When tetragonal Ni2 Sc1 Zn1 (space group P4/mmm) is calculated with HSE06 (remark: without LO-TO splitting), the highest zone-center phonon frequency is 300 cm-1.

When tetragonal Ti1 V5 W2 (space group I4/mmm) is calculated with MACE-MPA-0 (machine-learned potential) (remark: without LO-TO splitting), the highest zone-center phonon frequency is 274 cm-1.

When tetragonal N1 Ti1 V2 (space group P4/nmm) is calculated with PET-OMat-S (machine-learned potential) (remark: without LO-TO splitting), the highest zone-center phonon frequency is 611 cm-1.

We ran PET-OMat-S (machine-learned potential) on tetragonal Eu3 Pt4 Ti1 (space group P4/mmm) (remark: without LO-TO splitting) and found that its highest zone-center phonon frequency is 198 cm-1.

When an ultrathin sheet of Mo1 S3 Se1 W1 is calculated with GFN1-xTB (tight binding) (remark: without LO-TO splitting), the highest zone-center phonon frequency is 419 cm-1.

When rhombohedral Au1 Cu2 Ga1 Hf4 (space group R3̄m) is calculated with MACE-MPA-0 (machine-learned potential) (remark: without LO-TO splitting), the highest zone-center phonon frequency is 183 cm-1.

We ran PET-OMat-S (machine-learned potential) on Ti2In3 (space group Fdd2) (remark: without LO-TO splitting) and found that its highest zone-center phonon frequency is 222 cm-1.

We ran SevenNet-l3i5 (machine-learned potential) on trigonal C2 Ge1 Nb1 (space group P3m1) (remark: without LO-TO splitting) and found that its highest zone-center phonon frequency is 700 cm-1.

When trigonal Al3 As1 P2 (space group P3m1) is calculated with GFN1-xTB (tight binding) (remark: without LO-TO splitting), the highest zone-center phonon frequency is 414 cm-1.

When monoclinic La4 P2 S1 Sb1 (space group P2/m) is calculated with PBEsol (remark: without LO-TO splitting), the highest zone-center phonon frequency is 256 cm-1.

When tetragonal ordered Ta₀.₅Nb₀.₅W₃ (space group P4/mmm) is calculated with PBEsol (remark: without LO-TO splitting), the highest zone-center phonon frequency is 256 cm-1.

When Hf3VC3N (space group R3m) is calculated with PBEsol (remark: without LO-TO splitting), the highest zone-center phonon frequency is 688 cm-1.

When tetragonal Ag1 Al1 Co2 Te4 (space group I4̄2m) is calculated with MACE-MPA-0 (machine-learned potential) (remark: not the ground state; without LO-TO splitting), the highest zone-center phonon frequency is 283 cm-1.

When monoclinic As1 Li1 S1 Se1 (space group Cm) is calculated with LDA (remark: without LO-TO splitting), the highest zone-center phonon frequency is 395 cm-1.

We ran PET-OMat-S (machine-learned potential) on monoclinic Cr5 Ni1 Te8 (space group P2/m) (remark: without LO-TO splitting) and found that its highest zone-center phonon frequency is 216 cm-1.

When tetragonal Au1 La2 Li1 O2 Se2 (space group P4̄m2) is calculated with PBEsol (remark: without LO-TO splitting), the highest zone-center phonon frequency is 433 cm-1.

When cubic Cu1 Se4 Zn3 (space group P4̄3m) is calculated with SevenNet-0 (machine-learned potential) (remark: without LO-TO splitting), the highest zone-center phonon frequency is 199 cm-1.

When tetragonal Ag1 Al2 Te4 (space group P4̄2m) is calculated with PBEsol (remark: without LO-TO splitting), the highest zone-center phonon frequency is 346 cm-1.

We ran BLYP+D3 on monoclinic C2 Li1 S2 (space group C2/m) (remark: without LO-TO splitting) and found that its highest zone-center phonon frequency is 1437 cm-1.

When trigonal Cr3 N6 Nb1 Ti2 (space group P3m1) is calculated with PET-OMat-S (machine-learned potential) (remark: without LO-TO splitting), the highest zone-center phonon frequency is 568 cm-1.

We ran rVV10 on triclinic C₁₈H₁₄O₂S₂ (space group P1̄) (at 4 GPa) (remark: without LO-TO splitting) and found that its highest zone-center phonon frequency is 3160 cm-1.

We ran rev-vdW-DF2 on trigonal Br1 H1 I1 Y1 (space group P3̄m1) (remark: without LO-TO splitting) and found that its highest zone-center phonon frequency is 1026 cm-1.

When hexagonal chromium titanium aluminum carbide (space group P6₃/mmc) is calculated with PBEsol (remark: without LO-TO splitting), the highest zone-center phonon frequency is 689 cm-1.

We ran MACE-MPA-0+D3(BJ) (machine-learned potential) on monoclinic Ba1 Hg1 I2 O2 Pb1 (space group Cm) (remark: without LO-TO splitting) and found that its highest zone-center phonon frequency is 484 cm-1.

We ran MACE-MPA-0 (machine-learned potential) on Ag2NiAl3 (space group P3m1) (remark: without LO-TO splitting) and found that its highest zone-center phonon frequency is 302 cm-1.

When Si (space group C2/m) (+3.6% biaxial strain in the (010) plane) is calculated with HSE06 (remark: without LO-TO splitting), the highest zone-center phonon frequency is 514 cm-1. As measured, unstrained Si (Fd-3m) has a highest zone-centre phonon of 520 cm⁻¹ (Raman scattering).

When tetragonal Au1 Cs2 K3 O2 Te1 (space group P4̄m2) is calculated with SevenNet-0 (machine-learned potential) (remark: without LO-TO splitting), the highest zone-center phonon frequency is 554 cm-1.

We ran PBEsol on orthorhombic Cr4 Mo1 Ta1 V2 (space group Pmmm) (remark: without LO-TO splitting) and found that its highest zone-center phonon frequency is 325 cm-1.

We ran PBEsol on tetragonal Co5 Ge1 Pb1 (space group P4/mmm) (remark: without LO-TO splitting) and found that its highest zone-center phonon frequency is 309 cm-1.

When triclinic C₆H₁₂N₄O₈Sn (space group P1̄) is calculated with rVV10 (remark: without LO-TO splitting), the highest zone-center phonon frequency is 3247 cm-1.

When orthorhombic Pb1 Sb2 Sr2 (space group Cmc2₁) is calculated with PBEsol (remark: without LO-TO splitting), the highest zone-center phonon frequency is 146 cm-1.

We ran PBEsol on orthorhombic C1 Ga1 Hf3 (space group Cmcm) (remark: without LO-TO splitting) and found that its highest zone-center phonon frequency is 604 cm-1.